Calculations on P substituting for Se (site 1 of 7) in W3ReSe7Te (Pm) (7.14% P) with HSE06+D3(BJ) yield a DOS within ~0.4 eV of EF of 0.125 states/eV per atom.
With DFT (r2SCAN), we obtain for cubic Co8MnAl3Ga4 (Pm-3m, cubic) a DOS within ~0.4 eV of EF of 0.494 states/eV per atom, an electron spin polarization in an energy window around EF of 30.82 %, a largest on-site spin moment of 3.386 Bohr magnetons and an E_mix (ref. Co2MnGa and Co2AlGa, both Fm-3m) of 4.484 meV/atom.